DFT-r2SCAN gives BiAu (No. 225) a density of states within about 0.2 eV of the Fermi level of 0.473 states/eV per atom and a mean Fermi velocity of 13.34 10⁵ m/s.
MS1 predicts that a 2D form of GeP (No. 166) (4-layer) has an ionization potential of 5.03 eV.
PET-OMat-S (machine-learned potential) predicts that a (110)-oriented CoRuZrSc surface (No. 216) (film 4.5 angstroms in thickness) has a surface energy of 1.64 J/m².
MS-PBEl predicts that a neutral Sn vacancy (site 2 of 3) in Ti2Sn3SSe9 (P1) (30-atom cell) has a density of states within about 0.4 eV of the Fermi level of 0.351 states/eV per atom.